Crystal & Case & Method & Remark & Isotropic ⁷⁷Se hyperfine coupling a [MHz] & Axial ⁷⁷Se hyperfine coupling b (A∥ = a + 2b) [MHz] \\
\hline
monoclinic HfO$_2$ & selenium incorporated on the oxygen sublattice, charge +1, spin 1/2, on the O site with 3 Hf at a mean 2.08 Å, about C1 symmetry, nucleus: Se with 2 O at 2.44 to 2.55 Å and 4 Hf at 2.49 to 2.91 Å, part of the defect and with the most spin & r2SCAN on HSE06 geometries & this charge is never the stable one; the isotropic part lacks core polarization; in a test radical the isotropic part was over 25% off the all-electron value & 54.1 & 312 \\